Simulation summary

formula & system & functional & remark & apparent barrier (transition state vs. separated reactants) [eV] & transition-state energy relative to the adsorbed state [eV] & ΔE$_{TS}$, inhibited minus uninhibited surface, each at its best site [eV] \\
\hline
amorphous Si$_3$N$_4$ surface with 4.3 NH$_2$ nm⁻² and 4.3 NH nm⁻² & reaction RuO4 → RuO4* (in which the surface's Si-N bond parts) at a full inhibitor layer of trichloro(propyl)silane (bound by Si(nPr)Cl3 + H* → SiC3H7Cl2* + HCl; 2.6 per nm²), lateral cell area: 1.16 nm² & optB88-vdW//r2SCAN+rVV10 & not checked against measurements; from a constrained structure, not a true saddle; its edge-sharing tetrahedra may be unusually reactive; its electronic state is in doubt; one patch of a glass that a learned potential made; the slab has a lower form & 3.50 & 4.03 & 3.32 \\
amorphous HfO$_2$ with 6.7 OH/nm² & reaction O-H* + HfI4 → O-HfI3* + HI at a full inhibitor layer of butanethiol (bound by BuSH + OH* → C4H9S* + H2O; 3.3 per nm²), less one molecule per cell,, lateral cell area: 1.19 nm² & HSE06-D3(BJ)//r2SCAN+rVV10 & not checked against measurements; an unconfirmed saddle; one patch of a glass that a learned potential made & -1.14 & 0.88 & 1.47 \\